Calculated properties

compound; space group; system; theory; result
tetragonal RhIn3; P42/mnm, No. 136; -; LDA; density of states within about 0.4 eV of the Fermi energy 0.360 states/eV per atom
monoclinic Y4CoCuPd; P2/m, No. 10; -; GAM; density of states within about 0.4 eV of the Fermi energy 0.940 states/eV per atom
δ-molybdenum mononitride; P63mc, No. 186; at 5 GPa; SOGGA; density of states within about 0.4 eV of the Fermi energy 0.392 states/eV per atom
hexagonal PtAu15; P-6m2, No. 187; -; PBEsol+SOC; density of states within about 0.4 eV of the Fermi energy 0.360 states/eV per atom
trigonal W2Ir3Ru3; P-3m1, No. 164; -; MS1; density of states within about 0.4 eV of the Fermi energy 0.510 states/eV per atom
orthorhombic CoNiSi2; Pmn21, No. 31; +3.6% shear strain between [010] and [001]; BEEF-vdW; density of states within about 0.4 eV of the Fermi energy 0.421 states/eV per atom
TiNb11; Cmmm; -1% uniaxial strain along [100]; GGA-PBEsol; density of states within about 0.4 eV of the Fermi energy 1.440 states/eV per atom
trigonal SrIrRhO6; P-31m, No. 162; -; TASK; "density of states within about 0.4 eV of the Fermi energy 0.564 states/eV per atom; spin polarization near the Fermi level 6.01 %; highest spin magnetic moment among all atomic sites 0.657 Bohr magnetons"